crystal; system; method; remark; log10 k_fwd (k_fwd in s⁻¹, adsorbed reactant) at 250 °C
amorphous SiO₂ surface with an OH density of 4.1 nm⁻²; "reaction O-H* + CoCp(CO)2 → O-Co(CO)2* + CpH (CoCp(CO)2 = dicarbonyl(cyclopentadienyl)cobalt) at a full inhibitor layer of acetic acid (bound by AcOH + OH* → C2H3O2* + H2O; 3.4 per nm²), less one molecule per cell,, 1.45 nm² surface unit cell, gas-phase pressure of 10 Pa"; transition-state theory on rev-vdW-DF2//r2SCAN+rVV10; "not checked against measurements; one patch of a glass that a learned potential made; the slab has a lower form; with estimated vibrations"; -6.2
clean W(110); "reaction [C6H13S]* + Hf(NMe2)4 → NMe2* + [C6H13S]Hf(NMe2)3 (Hf(NMe2)4 = tetrakis(dimethylamido)hafnium) at a full inhibitor layer of hexanethiol (bound by HexSH → C6H13S* + ½ H2; 6.1 per nm²), 1.48 nm² surface unit cell, gas-phase pressure of 10 Pa"; transition-state theory on r2SCAN+rVV10; "not checked against measurements; from a constrained structure, not a true saddle; with estimated vibrations"; -99.9
a-HfO₂ at 6.7 OH nm⁻² with surface-bound O-Ru(C₆H₆)(chd·H)* from the Ru(C₆H₆)(chd) + O-H* step that moves H onto chd; reaction Ru(C6H6)(chd·H)* + H2 → RuH(C6H6)(chd·H)* + H* (with that H on an atom that held the fragment), 1.19 nm² surface unit cell, gas-phase pressure of 10 Pa; transition-state theory on ωB97M-V//r2SCAN+rVV10; "not checked against measurements; a barrierless path may exist; a lower path may exist; one patch of a glass that a learned potential made; with estimated vibrations"; -8.0
clean Cu(111); "reaction [C6H6N]* + SiH2(NEt2)2 → NEt2* + [C6H6N]SiH2(NEt2) (SiH2(NEt2)2 = bis(diethylamino)silane) at a full inhibitor layer of aniline (bound by aniline → C6H6N* + ½ H2; 5.4 per nm²), 1.48 nm² surface unit cell, gas-phase pressure of 10 Pa"; transition-state theory on optB88-vdW//r2SCAN+rVV10; "not checked against measurements; a higher saddle may lie on the way; a surface atom is drawn up, over an unknown barrier; an unconfirmed saddle; the top may be a constrained point on the way into the layer; with estimated vibrations"; -10.4